First-principles data

According to RPBE//rev-vdW-DF2, the reaction Rh(acac)(cod)* → Rh(cyclo[CH2CH2CHCHCH2CHCHCH])(acac)* + H* on Rh(211) precovered with 7.3 CO per nm² (1.78 nm² cell, acac: acetylacetonate, cod: 1,5-cyclooctadiene) (remark: it binds differently on the clean surface) has an energy of the transition state less that on the clean surface, both relative to the gas of 4.00 eV.
According to r2SCAN+rVV10//rev-vdW-DF2, SiH₃Cl* decomposition to SiH₃* + Cl* over Co/Si-terminated CoSi(100) with 13.7 atoms/nm² of predeposited silicon (slab area 1.17 × 10⁻¹⁴ cm² per cell) (remark: the same calculation in rev-vdW-DF2 missed its lab check on clean surfaces' barriers; the slab's lower magnetic state isn't used; it binds differently on the clean surface) has an energy of the transition state less that on the clean surface, both relative to the gas of 1.72 eV.
At the optB88-vdW//rev-vdW-DF2 level, the reaction BH3* + Cl* → BH2* + HCl* on Ir(111) precovered with 7.8 Cl per nm² (1.03 nm² cell) (remark: the same calculation in rev-vdW-DF2 missed its lab check on clean surfaces' barriers; the layer rearranges into a higher form than its reference, and a lower one may exist; the search may have missed a lower arrangement of the layer; it binds differently on the clean surface; the clean surface's value is doubtful; further bonds break past the saddle) shows an energy of the transition state less that on the clean surface, both relative to the gas of 1.53 eV.
At the r2SCAN+rVV10//rev-vdW-DF2 level, the surface step CoH(PF₃)₄* + H* → Co(PF₃)₄* + H₂* on the Si-terminated CoSi₂(111) surface carrying 8.1 preadsorbed H per nm² (slab area 1.49 × 10⁻¹⁴ cm² per cell) (remark: the same calculation in rev-vdW-DF2 missed its lab check on clean surfaces' barriers; the layer has a lower arrangement that the search missed; the clean surface's cell may differ in width; the clean surface's value is doubtful; further bonds break past the saddle) shows an energy of the transition state less that on the clean surface, both relative to the gas of -0.42 eV.
According to optB88-vdW//rev-vdW-DF2, the reaction H2O* → OH* + H* on Si-terminated tetragonal WSi2(112) precovered with 14.5 O per nm² (1.24 nm² cell) (remark: the same calculation in rev-vdW-DF2 missed its lab check on clean surfaces' barriers; the layer has a lower arrangement that the search missed; the surface itself rearranges; the layer rearranges into a higher form than its reference, and a lower one may exist; may include a further rebuilding of the surface; only an estimate, as no saddle converged) has an energy of the transition state less that on the clean surface, both relative to the gas of 0.31 eV.
At the rev-vdW-DF2 level, the reaction Ru(cod)(CO)3* → Ru(cod)(CO)2* + CO* on Ru(0001) precovered with 7.5 O per nm² (1.59 nm² cell, cod: 1,5-cyclooctadiene) (remark: this method missed its lab check on clean surfaces' barriers; the barrier may be far too high, as the path may not begin at the reactant's lowest pose; the clean surface's value is doubtful) shows an energy of the transition state less that on the clean surface, both relative to the gas of 1.53 eV.
At the r2SCAN+rVV10//rev-vdW-DF2 level, the transfer of one hydrogen atom from SiH₃Cl* to the surface, leaving SiH₂Cl*, on Ni/Si-terminated NiSi(111) at an initial coverage of 7.8 Ni* per nm² (slab area 1.16 × 10⁻¹⁴ cm² per cell) (remark: the same calculation in rev-vdW-DF2 missed its lab check on clean surfaces' barriers; the saddle is mainly another motion than the bond's breaking; it binds differently on the clean surface; the clean surface's value is doubtful) shows an energy of the transition state less that on the clean surface, both relative to the gas of -1.68 eV.
According to r2SCAN+rVV10//rev-vdW-DF2, the bond-breaking step CH₃CH₂OH* → CH₃CHOH* + hydrogen adatom on molybdenum (110) with a preadsorbed (CH₃)₃CN density of 2.9 nm⁻² (slab area 1.75 × 10⁻¹⁴ cm² per cell) (remark: the same calculation in rev-vdW-DF2 missed its lab check on clean surfaces' barriers; the clean surface's cell may differ in width) has an energy of the transition state less that on the clean surface, both relative to the gas of 0.38 eV.